Relaxed structures from a DFT study of Li on Al's site in ScAl7N8 (Cm)

They can include metastable forms and reference structures, such as a clean host or a free molecule. Learned potentials proposed many of the starting structures, and made any amorphous part.

A periodic cell (Al27LiN32Sc4, charge -1, net moment 1 μB), relaxed in DD-RSH-CAM:
64
Lattice="-5.0116 6.3218 5.4805 5.0116 6.3218 -5.4805 -5.0257 6.3218 -5.484" pbc="T T T"
Al 0.021 11.036 -8.195
N -0.63 9.471 -7.404
Al -2.515 9.475 -7.332
Al -2.444 12.645 -7.305
N -0.538 12.645 -7.305
Sc -0.03 9.381 -5.474
Al -4.979 9.472 -5.461
N -3.027 9.475 -5.473
N 2.038 9.461 -5.485
N -2.946 12.645 -5.476
Al -4.979 15.817 -5.461
N -3.026 15.815 -5.472
Sc -5.02 12.645 -5.427
Al -2.534 7.843 -4.534
Al 2.582 7.904 -4.541
N -5.568 8.018 -4.47
N -5.614 10.942 -4.534
Al -2.451 11.066 -4.548
N -0.568 11.115 -4.539
Al -2.451 14.223 -4.547
N -5.614 14.347 -4.533
N -5.567 17.271 -4.47
N -0.668 7.774 -4.399
Al -5.008 11.062 -2.764
Al 0.038 11.076 -2.768
Al -5.008 14.227 -2.764
N -3.094 4.737 -2.697
Al 0.028 4.783 -2.689
N 1.94 4.757 -2.72
Al -4.99 7.931 -2.715
N -3.094 7.909 -2.698
Al 0.027 7.863 -2.691
N 1.94 7.888 -2.72
N -3.079 11.043 -2.749
N -3.079 14.246 -2.748
N -5.591 12.644 -2.02
N -0.605 12.645 -2.023
N -0.619 6.323 -1.861
Al -7.527 9.492 -1.852
N -5.642 9.496 -1.924
Al -2.495 12.644 -1.863
Al -2.445 3.155 -1.828
N -0.524 3.15 -1.823
Al -2.509 6.323 -1.82
Al -2.444 9.49 -1.828
N -0.524 9.495 -1.823
Al -7.445 12.645 -1.84
Li -4.869 12.646 -0.106
Al -4.986 6.323 0.021
N -3.036 6.323 0.026
N -2.974 9.506 -0.004
Sc -5.041 9.586 0.004
N -8.069 12.645 -0.03
N -2.729 12.644 -0.004
Sc -0.149 12.644 -0.032
Al -2.469 4.709 0.934
N -5.58 7.853 0.941
Al -2.469 7.936 0.934
Al -7.549 11.125 0.947
Al -2.429 11.063 0.94
N -5.682 11.193 1.083
N -3.081 4.738 2.737
Al -4.973 7.891 2.712
N -3.081 7.908 2.737

A periodic cell (Al27LiN32Sc4, charge -2), relaxed in DD-RSH-CAM with forces of up to 0.17 eV/Å left:
64
Lattice="-5.0116 6.3218 5.4805 5.0116 6.3218 -5.4805 -5.0257 6.3218 -5.484" pbc="T T T"
Al 0.018 11.029 -8.2
N -0.646 9.469 -7.418
Al -2.525 9.479 -7.328
Al -2.454 12.642 -7.312
N -0.541 12.643 -7.305
Al -2.523 15.806 -7.328
Li 0.005 6.313 -5.458
N 2.269 6.32 -5.471
Sc -0.018 9.423 -5.472
Al -4.986 9.474 -5.451
N -3.049 9.489 -5.476
N 2.063 9.468 -5.477
Sc -5.027 12.642 -5.463
N -2.956 12.644 -5.481
Al -4.986 15.81 -5.452
N -3.05 15.796 -5.478
Al -2.472 7.873 -4.534
Al 2.57 7.899 -4.538
N -5.574 8.014 -4.468
N -5.609 10.957 -4.526
Al -2.46 11.066 -4.543
N -0.581 11.144 -4.52
Al -2.461 14.22 -4.541
N -5.609 14.327 -4.526
N -5.575 17.269 -4.468
N -0.653 7.918 -4.412
Al 0.028 11.076 -2.756
N -3.097 4.729 -2.695
Al 0.008 4.753 -2.739
N 1.933 4.755 -2.718
Al -4.991 7.933 -2.72
N -3.095 7.913 -2.693
Al 0.009 7.886 -2.738
N 1.934 7.886 -2.718
N -3.081 11.042 -2.736
Al -5.013 11.063 -2.75
Al -5.014 14.221 -2.749
N -3.082 14.24 -2.735
N -5.592 12.641 -1.999
N -0.605 12.644 -1.995
N -0.622 6.32 -1.901
N -5.656 9.493 -1.937
N -0.525 3.136 -1.799
Al -2.436 3.154 -1.822
Al -2.508 6.32 -1.834
Al -2.434 9.487 -1.82
N -0.523 9.504 -1.8
Al -7.441 12.642 -1.826
Al -2.502 12.641 -1.837
Al -4.99 6.319 0.024
N -3.034 6.32 0.024
Sc -5.032 9.54 0.01
N -2.949 9.492 0.005
N -8.034 12.642 -0.007
Sc -0.119 12.642 -0.011
Al -2.461 4.712 0.941
Al -2.461 7.927 0.942
Al -7.482 11.089 0.947
Al -2.443 11.062 0.943
N -5.593 7.817 0.958
N -5.661 11.05 1.065
N -3.086 4.74 2.742
Al -4.983 7.889 2.722
N -3.086 7.901 2.743

A periodic cell (Al27LiN32Sc4, charge -1, net moment 1 μB), relaxed in DD-RSH-CAM with forces of up to 0.15 eV/Å left:
64
Lattice="-5.0116 6.3218 5.4805 5.0116 6.3218 -5.4805 -5.0257 6.3218 -5.484" pbc="T T T"
Al 0.029 11.038 -8.203
N -0.631 9.472 -7.408
Al -2.522 9.479 -7.333
Al -2.448 12.635 -7.303
N -0.542 12.639 -7.301
N 2.285 6.329 -5.475
Sc -0.016 9.396 -5.501
Al -4.988 9.475 -5.459
N -3.032 9.478 -5.469
N 2.038 9.459 -5.479
N -2.952 12.638 -5.475
Al -4.978 15.816 -5.452
N -3.04 15.805 -5.475
Sc -5.024 12.635 -5.433
Al -2.603 7.856 -4.523
Al 2.595 7.907 -4.533
N -5.556 8.016 -4.462
N -5.618 10.941 -4.524
Al -2.458 11.065 -4.543
N -0.569 11.1 -4.541
Al -2.457 14.22 -4.547
N -5.613 14.339 -4.534
N -5.576 17.268 -4.468
N -0.713 7.841 -4.358
Al -5.014 11.062 -2.752
Al 0.04 11.073 -2.767
Al -5.006 14.224 -2.768
N -3.089 4.732 -2.697
Al 0.014 4.764 -2.733
N 1.937 4.755 -2.715
Al -5.001 7.933 -2.698
N -3.107 7.912 -2.684
N 1.937 7.885 -2.719
N -3.08 11.046 -2.742
N -3.078 14.241 -2.743
Al 0.038 7.868 -2.646
N -0.605 12.635 -2.019
N -5.594 12.651 -2.007
N -0.622 6.318 -1.876
N -5.652 9.5 -1.923
Al -2.492 12.645 -1.855
N -0.525 3.14 -1.808
Al -2.439 3.152 -1.829
Al -2.514 6.318 -1.82
Al -7.527 9.492 -1.842
Al -2.456 9.493 -1.816
N -0.534 9.494 -1.824
Al -7.448 12.646 -1.832
Li -4.886 12.593 -0.103
Al -4.985 6.317 0.023
N -3.034 6.317 0.03
N -2.964 9.501 0.004
Sc -5.043 9.563 0.022
N -8.058 12.645 -0.015
Sc -0.153 12.636 -0.028
Al -2.469 4.71 0.943
Al -2.468 7.933 0.938
Al -7.489 11.108 0.945
Al -2.439 11.059 0.946
N -5.589 7.822 0.955
N -5.656 11.135 1.06
N -3.083 4.739 2.743
Al -4.976 7.887 2.719
N -3.08 7.906 2.742

A periodic cell (Al27LiN32Sc4, net moment 2 μB), relaxed in HSE06 with forces of up to 0.20 eV/Å left:
64
Lattice="-5.0116 6.3218 5.4805 5.0116 6.3218 -5.4805 -5.0257 6.3218 -5.484" pbc="T T T"
Al 0.025 11.043 -8.184
N -0.629 9.474 -7.382
Al -2.521 9.479 -7.323
Al -2.451 12.64 -7.304
N -0.542 12.641 -7.298
Al -2.521 15.804 -7.322
Sc -0.031 9.383 -5.456
Al -4.978 9.472 -5.464
N -3.031 9.473 -5.466
N 2.035 9.458 -5.479
N -2.952 12.64 -5.472
Al -4.977 15.811 -5.462
N -3.031 15.809 -5.466
Li 0.224 6.308 -5.418
Sc -5.021 12.64 -5.445
Al -2.545 7.847 -4.528
Al 2.585 7.909 -4.53
N -5.564 8.023 -4.462
N -5.623 10.955 -4.518
Al -2.454 11.064 -4.548
N -0.573 11.112 -4.528
Al -2.454 14.218 -4.549
N -5.621 14.326 -4.518
N -5.566 17.258 -4.462
N -0.667 7.751 -4.415
Al -4.972 10.972 -2.786
Al 0.028 11.066 -2.76
Al -4.972 14.31 -2.786
N -3.09 4.733 -2.697
Al 0.026 4.778 -2.697
N 1.938 4.751 -2.718
Al -4.989 7.918 -2.701
N -3.093 7.906 -2.694
Al 0.028 7.86 -2.687
N 1.938 7.887 -2.718
N -3.078 11.045 -2.734
N -3.079 14.236 -2.735
N -5.655 12.641 -2.124
N -0.589 12.641 -2.003
N -0.624 6.319 -1.871
N -5.642 9.488 -1.903
Al -2.468 12.641 -1.856
Al -2.446 3.16 -1.819
N -0.529 3.151 -1.819
Al -2.514 6.319 -1.815
Al -2.447 9.479 -1.817
N -0.529 9.487 -1.819
Al -7.575 12.642 -1.838
Al -4.989 6.319 0.027
N -3.039 6.319 0.036
N -2.976 9.501 0.003
Sc -5.044 9.577 0.028
N -8.067 12.642 -0.027
N -2.736 12.642 -0.003
Sc -0.156 12.64 -0.008
Al -2.485 4.708 0.936
Al -2.485 7.93 0.936
N -5.585 7.845 0.953
Al -7.542 11.115 0.95
Al -2.428 11.052 0.951
N -5.669 11.212 1.056
N -3.087 4.731 2.741
Al -4.983 7.893 2.72
N -3.087 7.908 2.741

A periodic cell (Al27LiN32Sc4), relaxed in DD-RSH-CAM:
64
Lattice="-5.0116 6.3218 5.4805 5.0116 6.3218 -5.4805 -5.0257 6.3218 -5.484" pbc="T T T"
Al 0.009 11.038 -8.192
N -0.633 9.467 -7.411
Al -2.516 9.468 -7.331
Al -2.444 12.642 -7.301
N -0.544 12.642 -7.302
N -3.002 6.32 -5.477
N 2.254 6.319 -5.472
Sc -0.004 9.423 -5.508
Al -4.989 9.477 -5.456
N -3.038 9.481 -5.473
N 2.049 9.459 -5.479
Sc -5.035 12.642 -5.454
N -2.963 12.641 -5.48
Al -4.988 15.806 -5.455
N -3.04 15.802 -5.473
Al -2.604 7.881 -4.515
Al 2.592 7.903 -4.536
N -5.557 8.011 -4.475
N -5.613 10.952 -4.532
Al -2.458 11.071 -4.547
N -0.569 11.113 -4.54
Al -2.459 14.211 -4.547
N -5.613 14.33 -4.533
N -5.556 17.274 -4.476
N -0.714 7.881 -4.352
Al -5.003 11.063 -2.764
Al 0.04 11.081 -2.768
Al -5.001 14.221 -2.767
N -3.112 4.727 -2.684
N 1.942 4.752 -2.72
Al -5.003 7.924 -2.713
N -3.112 7.914 -2.685
N 1.941 7.888 -2.72
N -3.077 11.042 -2.746
N -3.076 14.24 -2.744
Al 0.051 4.748 -2.648
Al 0.049 7.892 -2.646
N -5.577 12.643 -1.99
N -0.604 12.641 -2.011
N -0.627 6.32 -1.923
N -5.646 9.494 -1.93
Al -2.495 12.64 -1.858
Al -2.448 3.147 -1.826
N -0.527 3.143 -1.821
Al -2.53 6.32 -1.826
Al -7.528 9.492 -1.849
Al -2.448 9.493 -1.826
N -0.528 9.499 -1.821
Al -7.432 12.643 -1.837
Li -4.847 12.659 -0.165
Al -4.982 6.318 0.02
N -3.029 6.319 0.025
Sc -5.013 9.534 -0.027
N -2.961 9.502 0.002
Sc -0.129 12.644 -0.032
Al -2.467 4.712 0.944
N -5.581 7.845 0.941
Al -2.466 7.926 0.942
Al -2.419 11.058 0.944
Al -7.615 11.08 0.966
N -5.728 11.067 1.13
N -3.079 4.742 2.749
Al -4.973 7.881 2.714
N -3.08 7.899 2.746
